| Formula | System | Functional | Remark | Result |
|---|---|---|---|---|
| dissociation of adsorbed SiH3N(CH3)2 into adsorbed N(CH3)2 and SiH3 on Si-terminated Mo3Si(110) with 17.7 preadsorbed Mo atoms per nm² | in-plane cell area 1.35 nm² | rev-vdW-DF2 | this method missed its lab check on clean surfaces' barriers; it may split as it lands; further bonds break past the saddle | activation energy (Ea) relative to the adsorbed reactant state 0.17 eV |
| aqueous dissociation ([Ce(C4H4O6)(H2O)6]^2+ = [Ce(C4H4O6)(OH)(H2O)4]^+ + H2O + H^+) | ligand, in any protonation state: L-tartrate | LC-ωPBE-D3(BJ)/SMD//B3LYP-D4 with no outer waters and a literature proton hydration energy | the same calculation in ωB97M-V/SMD missed its lab check; the method's mean absolute error on like measurements is 4.1 log units | pKa value at 25 °C -1.4 |